Crystal  Symmetry  System  Functional  Result
Cd2HgZr  P4/mmm  -  r²SCAN  modulus of elasticity in shear 33 GPa; Young's modulus (Y) 89 GPa
Hf2HgC  R-3m  -  phonons alone in r2SCAN, at 300 K  r2SCAN electron mean free path at 300 K 6.9 nm
HfCu2Se3  C2/m  (100) face  r²SCAN  surface energy 0.31 J/m^2
GaFe5  Cmmm  -  r²SCAN  D_calc 7.99 g/cc; E_hull (compound itself excluded from the hull) 23 meV atom⁻¹; E_coh 4.43 eV/atom; D(E_F) 0.52 per eV per atom